compound & case & theory & remark & result \\
\hline
W (110), bare & reaction C5H14NSi* + H2O → SiMe3(NMe2) + OH* at a full inhibitor layer of (dimethylamino)trimethylsilane (bound by SiMe3(NMe2) → SiC5H14N* + ½ H2; 2.0 per nm²), at a gas pressure of 10 Pa, in a 1.48 nm² simulation cell & transition-state theory on optB88-vdW//r2SCAN+rVV10 & r2SCAN+rVV10 missed its lab check on layers' densities and losses & Arrhenius activation energy of the reaction from the adsorbed state (250 °C) 0.37 eV; log10 of the rate constant of the reaction from the adsorbed state in s⁻¹ (250 °C) 7.9; log10 of the reverse rate constant in s⁻¹ (250 °C) 2.9; Arrhenius activation energy of desorption of the gaseous product (250 °C) 1.03 eV; log10 of the rate constant of desorption of the gaseous product in s⁻¹ (250 °C) 9.5; log10 of the reaction probability per collision (250 °C) -5.9 \\
a-SiO2 (4.1 OH/nm²) & reaction OH* + PhCOOH → C7H5O2* + H2O (PhCOOH = benzoic acid), at a gas pressure of 10 Pa, in a 1.45 nm² simulation cell & transition-state theory on r2SCAN+rVV10 & this method missed its lab check on sticking probabilities; an unconfirmed saddle; one patch of a glass that a learned potential made; the slab has a lower form; with estimated vibrations & Arrhenius activation energy of the reaction from the adsorbed state (250 °C) 1.20 eV; log10 of the prefactor of the reaction from the adsorbed state in s⁻¹ (250 °C) 14.5; log10 of the rate constant of the reaction from the adsorbed state in s⁻¹ (250 °C) 2.9; log10 of the reverse rate constant in s⁻¹ (250 °C) 6.7; log10 of the reaction probability per collision (250 °C) -3.2 \\
bare Pt(111) & reaction HfCl4 → HfCl3* + Cl* at a full inhibitor layer of acetic acid (bound by AcOH → C2H3O2* + ½ H2; 7.2 per nm²), less one molecule per cell,, 1.67 nm² cell, gas at 10 Pa & transition-state theory on optB88-vdW//r2SCAN+rVV10 & not checked against measurements; an inhibitor lifts off the surface, over an unknown barrier; includes a rearrangement of the surface; the inhibitors move aside, over an unknown barrier; with estimated vibrations & Arrhenius activation energy of the reaction from the adsorbed state (250 °C) 0.08 eV; log10 of the rate constant of the reaction from the adsorbed state in s⁻¹ (250 °C) 12.4; log10 of the reverse rate constant in s⁻¹ (250 °C) 7.4; log10 of the forward rate per site in s⁻¹, ignoring the reverse reaction (250 °C) 4.1 \\
amorphous MoO3 with 4.1 OH per nm² (a model of molybdenum's native oxide) & reaction O-H* + MoO2Cl2 → O-MoO2Cl* + HCl at a full inhibitor layer of aniline (bound by aniline + OH* → C6H6N* + H2O; 2.7 per nm²), 1.46 nm² cell, gas at 10 Pa & transition-state theory on r2SCAN+rVV10 & not checked against measurements; from a constrained structure, not a true saddle; one patch of a glass that a learned potential made; with estimated vibrations & Arrhenius activation energy of the reaction from the adsorbed state (400 °C) 0.88 eV; log10 of the prefactor of the reaction from the adsorbed state in s⁻¹ (400 °C) 13.2; log10 of the rate constant of the reaction from the adsorbed state in s⁻¹ (400 °C) 6.7; log10 of the reverse rate constant in s⁻¹ (400 °C) 8.9; log10 of the reaction probability per collision (400 °C) -5.4 \\
hydroxylated monoclinic ZrO2(-111), with 4.5 bridging OH per nm² & reaction O-[C3H9Si]* + MoO2Cl2 → O-MoO2Cl* + [C3H9Si]Cl at a full inhibitor layer of (dimethylamino)trimethylsilane (bound by SiMe3(NMe2) + H* → SiC3H9* + C2H7N; 3.0 per nm²), 1.33 nm² cell, gas at 10 Pa & transition-state theory on ωB97M-V//r2SCAN+rVV10 & not checked against measurements; from a constrained structure, not a true saddle; the top may be a constrained point on the way into the layer; with estimated vibrations & Arrhenius activation energy of the reaction from the adsorbed state (400 °C) 0.84 eV; log10 of the rate constant of the reaction from the adsorbed state in s⁻¹ (400 °C) 4.7; log10 of the reverse rate constant in s⁻¹ (400 °C) 0.6; log10 of the reaction probability per collision (400 °C) -11.0 \\
amorphous TiO2 with 4.1 OH per nm² & reaction [C4H9O3P]H* + MoCl5 → [C4H9O3P]MoCl4* + HCl at a full inhibitor layer of butylphosphonic acid (bound by BuPO3H2 + OH* → PC4H10O3* + H2O; 3.4 per nm²), 1.46 nm² cell, gas at 10 Pa & transition-state theory on optB88-vdW//r2SCAN+rVV10 & not checked against measurements; from a constrained structure, not a true saddle; one patch of a glass that a learned potential made; the products lie above the transition state; with estimated vibrations & Arrhenius activation energy of the reaction from the adsorbed state (400 °C) 0.53 eV; log10 of the rate constant of the reaction from the adsorbed state in s⁻¹ (400 °C) 7.2; log10 of the reaction probability per collision (400 °C) -3.7 \\
Cu (111), bare & reaction Hf(NMe2)4 → Hf(NMe2)3* + NMe2* (Hf(NMe2)4 = tetrakis(dimethylamido)hafnium) at a full inhibitor layer of 1-hexyne (bound by BuCCH → C6H9* + ½ H2; 6.1 per nm²), at a gas pressure of 10 Pa, in a 1.48 nm² simulation cell & transition-state theory on optB88-vdW//r2SCAN+rVV10 & not checked against measurements; a surface atom is drawn up, over an unknown barrier; from a constrained structure, not a true saddle; its electronic state is in doubt; with estimated vibrations & Arrhenius activation energy of the reaction from the adsorbed state (250 °C) 3.92 eV; log10 of the rate constant of the reaction from the adsorbed state in s⁻¹ (250 °C) -27.9; log10 of the reaction probability per collision (250 °C) -41.9 \\
amorphous Si3N4 with surface densities of 4.3 NH2 and 4.3 NH per nm² & reaction [CH3O3S]* + Mo(CO)6 → [CH3O3S]Mo(CO)5* + CO at a full inhibitor layer of methanesulfonic acid (bound by MeSO3H + NH2* → CH3SO3* + NH3; 3.4 per nm²), at a gas pressure of 10 Pa, in a 1.16 nm² simulation cell & transition-state theory on HSE06-D3(BJ)//r2SCAN+rVV10 & not checked against measurements; its edge-sharing tetrahedra may be unusually reactive; one patch of a glass that a learned potential made; the slab has a lower form; with estimated vibrations & Arrhenius activation energy of the reaction from the adsorbed state (250 °C) 1.34 eV; log10 of the rate constant of the reaction from the adsorbed state in s⁻¹ (250 °C) 0.1; log10 of the reverse rate constant in s⁻¹ (250 °C) 10.4; log10 of the reaction probability per collision (250 °C) -10.6 \\
a-Ta2O5 (4.7 OH/nm²) & reaction O-H* + Ru(tmm)(CO)3 → O-Ru(CO)3(tmm·H)* (Ru(tmm)(CO)3 = tricarbonyl(trimethylenemethane)ruthenium) at a full inhibitor layer of butanethiol (bound by BuSH + OH* → C4H9S* + H2O; 3.1 per nm²), less one molecule per cell,, at a gas pressure of 10 Pa, in a 1.27 nm² simulation cell & transition-state theory on optB88-vdW//r2SCAN+rVV10 & not checked against measurements; an unconfirmed saddle; one patch of a glass that a learned potential made; the slab has a lower form; with estimated vibrations & Arrhenius activation energy of the reaction from the adsorbed state (250 °C) 0.86 eV; log10 of the rate constant of the reaction from the adsorbed state in s⁻¹ (250 °C) 4.1; log10 of the reverse rate constant in s⁻¹ (250 °C) 5.3; log10 of the forward rate per site in s⁻¹, ignoring the reverse reaction (250 °C) 1.7 \\
bare TiSi2(001) in the C54 phase & reaction Mo(MeCp)(CO)2(NO) → O* + C8H7MoNO2* (Mo(MeCp)(CO)2(NO) = dicarbonyl(methylcyclopentadienyl)(nitrosyl)molybdenum), at a gas pressure of 10 Pa, in a 1.57 nm² simulation cell & transition-state theory on r2SCAN+rVV10 & this method missed its lab check on sticking probabilities; other bonds change too; the adsorbed molecule has a nearly broken bond; the slab has a lower form & Arrhenius activation energy of the reaction from the adsorbed state (250 °C) 0.14 eV; log10 of the prefactor of the reaction from the adsorbed state in s⁻¹ (250 °C) 12.9; log10 of the rate constant of the reaction from the adsorbed state in s⁻¹ (250 °C) 11.5 \\
amorphous HfO2 with 6.7 OH per nm² & reaction CH3O3S* + H2O → MeSO3H + OH* at a full inhibitor layer of methanesulfonic acid (bound by MeSO3H + OH* → CH3SO3* + H2O; 4.2 per nm²), 1.19 nm² cell, gas at 10 Pa & transition-state theory on HSE06-D3(BJ)//r2SCAN+rVV10 & r2SCAN+rVV10 missed its lab check on layers' densities and losses; a higher saddle may lie on the way; an upper limit; one patch of a glass that a learned potential made & Arrhenius activation energy of the reaction from the adsorbed state (250 °C) 2.53 eV; log10 of the rate constant of the reaction from the adsorbed state in s⁻¹ (250 °C) -11.2; log10 of the reaction probability per collision (250 °C) -20.5 \\
a-Al2O3 (7.2 OH/nm²) & reaction O-H* + WCl5 → O-WCl4* + HCl at a full inhibitor layer of (dimethylamino)trimethylsilane (bound by SiMe3(NMe2) + H* → SiC3H9* + C2H7N; 2.7 per nm²), at a gas pressure of 10 Pa, in a 1.11 nm² simulation cell & transition-state theory on rev-vdW-DF2//r2SCAN+rVV10 & not checked against measurements; from a constrained structure, not a true saddle; one patch of a glass that a learned potential made; the slab has a lower form; with estimated vibrations & Arrhenius activation energy of the reaction from the adsorbed state (400 °C) 1.48 eV; log10 of the rate constant of the reaction from the adsorbed state in s⁻¹ (400 °C) 1.3; log10 of the reverse rate constant in s⁻¹ (400 °C) 8.7; log10 of the reaction probability per collision (400 °C) -12.2 \\
Ru (0001), bare & reaction Ru(chd)(CO)3 → C9H7O3Ru* + H* (by C-H scission; Ru(chd)(CO)3 = tricarbonyl(1,3-cyclohexadiene)ruthenium) at a full inhibitor layer of acetic acid (bound by AcOH → C2H3O2* + ½ H2; 7.6 per nm²), less one molecule per cell,, at a gas pressure of 10 Pa, in a 1.57 nm² simulation cell & transition-state theory on rev-vdW-DF2//r2SCAN+rVV10 & not checked against measurements; with estimated vibrations & Arrhenius activation energy of the reaction from the adsorbed state (250 °C) 1.74 eV; log10 of the rate constant of the reaction from the adsorbed state in s⁻¹ (250 °C) -6.5; log10 of the reaction probability per collision (250 °C) -22.2 \\
Mo (110), bare & reaction SiH3(NiPr2) → SiH2(NiPr2)* + H* (SiH3(NiPr2) = (diisopropylamino)silane) at a full inhibitor layer of aniline (bound by aniline → C6H6N* + ½ H2; 2.6 per nm²), less one molecule per cell,, at a gas pressure of 10 Pa, in a 1.54 nm² simulation cell & transition-state theory on rev-vdW-DF2//r2SCAN+rVV10 & not checked against measurements; from a constrained structure, not a true saddle; the true top may be higher; with estimated vibrations & Arrhenius activation energy of the reaction from the adsorbed state (250 °C) 0.25 eV; log10 of the rate constant of the reaction from the adsorbed state in s⁻¹ (250 °C) 10.6; log10 of the reaction probability per collision (250 °C) 0.0 \\
silicon (100)-(2×1) surface in which every dimer carries one NH2 group and one hydrogen atom (NH2 always on the same side of the row) & reaction NH2* + aniline → NHPh* + NH3, at a gas pressure of 10 Pa, in a 1.18 nm² simulation cell & transition-state theory on rev-vdW-DF2//r2SCAN+rVV10 & this method missed its lab check on sticking probabilities; with estimated vibrations & Arrhenius activation energy of the reaction from the adsorbed state (250 °C) 1.27 eV; log10 of the rate constant of the reaction from the adsorbed state in s⁻¹ (250 °C) -0.8; log10 of the reverse rate constant in s⁻¹ (250 °C) 0.9; log10 of the reaction probability per collision (250 °C) -12.6 \\
Cu2O(100) with a bridging OH density of 5.6 nm⁻², as a model of the native oxide on Cu & reaction [C4H9S]* + Ru(EtCp)2 → EtCp* + [C4H9S]Ru(EtCp) (Ru(EtCp)2 = bis(ethylcyclopentadienyl)ruthenium) at a full inhibitor layer of butanethiol (bound by BuSH + OH* → C4H9S* + H2O; 5.6 per nm²), at a gas pressure of 10 Pa, in a 1.43 nm² simulation cell & transition-state theory on r2SCAN+rVV10 & not checked against measurements; a surface atom is drawn up, over an unknown barrier; an inhibitor lifts off the surface, over an unknown barrier; crowded by its periodic images; from a constrained structure, not a true saddle; with estimated vibrations & Arrhenius activation energy of the reaction from the adsorbed state (250 °C) 6.11 eV; log10 of the prefactor of the reaction from the adsorbed state in s⁻¹ (250 °C) 14.0; log10 of the rate constant of the reaction from the adsorbed state in s⁻¹ (250 °C) -44.8 \\